DFT results

At the HSE06 level, Sr on Hf's site next to a vacancy of O in HfZrO4 (Pc) (polar orthorhombic phase, Hf and Zr in alternate (001) planes, charge -1, spin 1/2, on the O site with 2 Hf and 1 Zr at a mean 2.11 Å, about C1 symmetry, nucleus: Zr with 7 O at 2.04 to 2.27 Å, 3.53 Å from the atom with the most spin) (remark: the isotropic part is numerically unsure by about 3 MHz; the isotropic part lacks core polarization) shows a principal ⁹¹Zr hyperfine value (smallest in size) of -13.7 MHz, a principal ⁹¹Zr hyperfine value (middle in size) of -14.8 MHz and a principal ⁹¹Zr hyperfine value (largest in size) of -16.3 MHz.

According to HSE06, a substitutional Fe impurity at the Ti site (Fe_Ti) in anatase titanium dioxide (total spin moment of 4 μB in the +2 charge state and 3 μB in the +1 charge state) (remark: the same atoms are lower as another defect; the spin is unsure) has a mass-weighted displacement ΔQ between the charge states (+2/+1) of 2.20 amu^½ Å and a largest displacement of an atom between the charge states (+2/+1) of 0.22 Å.

According to TASK, N on O's site with added H near the interface of amorphous Al2O3 on β-Ga2O3(-201) (3.3 Å into the β-Ga2O3 from interface 1) (remark: one site in one model; the passivant doesn't stay bonded at the defect; the same calculation in HSE06 missed its lab check) has a transition level above valence band of β-Ga2O3 (+3/+2) of 0.34 eV and a transition level above valence band of β-Ga2O3 (+3/0) of 0.27 eV.

According to optB88-vdW//rev-vdW-DF2, Rh(CH2CHCH2)(CO)2* → Rh(CH2CHCH2)(CO)* + CO* over RhSi(011) in the MnP structure type (b < a < c), Si-terminated, carrying 12.6 Si/nm² (1.58 nm² of surface per periodic cell) (remark: the same calculation in rev-vdW-DF2 missed its lab check on clean surfaces' barriers; an adsorbed state may be short-lived; the barrier may be too high, as the path starts above the reactants' lowest state; the search may have missed a lower arrangement of the layer) has an activation barrier from the adsorbed reactant of 0.87 eV.

According to PBEsol ΔSCF on r²SCAN+rVV10 geometries, a C atom (in C6H19GaHfN3O2; bonded to 3 H and N; one of 6 alike) of the adsorbed product of the step Ga-O-H* + Hf(NMe2)4 → Ga-O-Hf(NMe2)3* + HNMe2 (earlier: GaMe3 binds at O-H and loses Me as CH4, then H2O replaces the grafted group's Me with OH, releasing CH4 (twice)) on α-cristobalite SiO2(101) with 4.9 single silanols per nm² (coverage 0.61 per nm²) (remark: not checked against measurements; the product may have lower forms) has a core-level C 1s binding-energy shift (relative to C bonded to 3 H and N in gaseous Hf(NMe2)4, a mean over 8 such atoms) of 0.25 eV.

According to HSE06 on r²SCAN geometries, the nearest metal to an H on metal at interstitial H (charge -1) in amorphous In-Ga-Zn-O (In:Ga:Zn = 1:3:2) (remark: such values missed their lab check; a learned potential made the glass; some sites aren't minima in HSE06; some sites include a lasting rearrangement of the glass; most sites probably have a lower form) has a size of the quadrupole coupling C_Q of ⁶⁷Zn (mean over 14 sites where that is Zn) of 22.9 MHz, a size of the quadrupole coupling C_Q of ⁶⁷Zn (lowest of 14 sites where that is Zn) of 6.6 MHz, a size of the quadrupole coupling C_Q of ⁶⁷Zn (highest of 14 sites where that is Zn) of 37.6 MHz, a scatter (1σ) of the size of the quadrupole coupling C_Q of ⁶⁷Zn (over 14 sites where that is Zn) of 9.2 MHz, a size of the quadrupole coupling C_Q of ⁶⁷Zn (mean over the 11 sites where it's bonded to 3 O and 1 H) of 23.4 MHz and a size of the quadrupole coupling C_Q of ⁶⁷Zn (mean over the 3 sites where it's bonded to 4 O and 1 H) of 21.3 MHz.

According to detailed balance with unit sticking on rev-vdW-DF2, CH3CH(CH3)NCHCHNC(CH2)CH3 adsorbed on Al-terminated NiAl(100) (remark: this method missed its lab check on binding energies) has a log10 of the desorption rate constant in s⁻¹ (200 °C) of -31.9, a log10 of the desorption rate constant in s⁻¹ (300 °C) of -22.6 and a log10 of the desorption rate constant in s⁻¹ (400 °C) of -16.1.

At the HSE06 level, a substitutional Hf impurity at the Al site complexed with a substitutional Mg impurity at the Al site (Hf_Al–Mg_Al) in corundum (aluminum oxide) (charge -1, spin 1/2, about C3 symmetry, nucleus: O with 4 Al at 1.86 to 1.98 Å, 3.37 Å from the atom with the most spin, mean of 3 alike) shows a net p spin on the atom (in its PAW sphere) of 0.005 electrons.

According to r²SCAN with HSE06 band edges, interstitial Mn in InAl7N8 (Cm) (an ordered alloy) (remark: a lower state may be missing; a further charge may be stable) has a lowest stable charge of 0.00 e.

At the RPBE//rev-vdW-DF2 level, the reaction SiH3N(CH3)2* → SiH2N(CH3)2* + H* on Si-terminated C54-TiSi2(111) precovered with 3.9 (Cp) per nm² (1.82 nm² of surface per periodic cell) (remark: the layer has a lower arrangement that the search missed; getting through the layer probably has a higher barrier) shows an energy of the transition state relative to the gas-phase reactant of 1.81 eV.

At the r²SCAN+rVV10 level, Pd adsorbed on free-standing monolayer 1T-HfSe2 (remark: not checked against measurements) shows a binding energy of the free neutral atom to the sheet (positive if bound) of 3.63 eV.

According to r²SCAN molecular dynamics, the recoil ejection of O from the surface of rearranged form of bare β-Ga2O3(010) (kick 50° from the outward normal at a random open azimuth to the O atom, which has 2 O-Ga bonds to the surface and is outermost, 1.37 nm² cell at 0 K, one trajectory after a recoil of 9.368 eV) has a force pulling the O back (at 7.97 fs) of 1.66 eV/Å, a force pulling the O back (at 17.2 fs) of 1.89 eV/Å, a force pulling the O back (at 27.83 fs) of 1.83 eV/Å, a force pulling the O back (at 43.35 fs) of 0.92 eV/Å and a force pulling the O back (at 66.94 fs) of 0.27 eV/Å.